- SrIrGa4 intermetallic (Pmma), (101) surface plane: r²SCAN electron work function 3.2 eV
- Ba4Be4Ge19 (I-43m), (321) surface: r²SCAN (remark: may be polar) surface formation energy 1.0 J m⁻²
- Ca2ErTaO6 (calcium erbium tantalum oxide) (P2_1/c), (001) surface plane: band alignment (HSE06, as a correction to r²SCAN) (remark: from the mean of two faces 1.2 eV apart; about 1.1 eV more on a face of like energy; 4f levels left out) valence-band discontinuity ΔE_v seen by holes from GaAs (HSE06 hybrid functional) 1.11 eV
- InAlO3 (P63/mmc): r²SCAN calculated bandgap 3.0 eV
- BiSbP6 (P2_13): HSE calculated bandgap 2.2 eV
- (010)-oriented Hf23TiO24N16 surface (Pmm2): r²SCAN surface formation energy 1.3 J m⁻²
- CsLi3Ba3Pt3 intermetallic (Cmcm): r²SCAN+rVV10 V/N 33 Å3/atom
- PbBiAlTiO6 (P4/m): GGA-PBEsol calculated smallest valence-to-conduction band separation at the same k-point 2.09 eV